First-principles data

- Sr2V3O9 (Cc): r2SCAN+U and HSE06 static dielectric constant 13.4
- La2CoTi3O10 (I-4m2): r2SCAN+U and HSE06 static dielectric constant 58.8
- ZnWF6 (R-3): r2SCAN+U and HSE06 static dielectric constant 6.3
- Zr2TiSnO8 (P2): DFT-r2SCAN static dielectric constant 25.5
- In6IrO12 (R-3): r2SCAN and HSE06 static dielectric constant 23.8
- Sc2Hf2O7 (C2/m): DFT-r2SCAN static dielectric constant 13.7
- LaMoO4 (I41/a): r2SCAN+U and HSE06 static dielectric constant 21.7
- NiCoTeO6 (P42nm): PBEsol+U static dielectric constant 20.8
- Cu2ZnIn2S5 (Cm): DFT-r2SCAN static dielectric constant 11.2
- SrZnTi2O6 (C2/c): DFT-r2SCAN static dielectric constant 12.5
- SrB4O7 (strontium tetraborate) (Pmn21): DFT-r2SCAN static dielectric constant 9.2